{"compound": "BaSrTiO₄", "space_group": "#107", "system": "(100)-oriented surface, 5.9 Å film", "method": "GGA-PBE", "IP [eV]": 3.5}
{"compound": "WMoSe₃Te", "space_group": "#156", "system": "neutral Te on the W site (Te_W), 24-atom cell", "method": "GGA-PBE", "theoretical widest DOS gap near the Fermi level E_F [eV]": 0.321, "theoretical energy gap between occupied and unoccupied states [eV]": 0.000}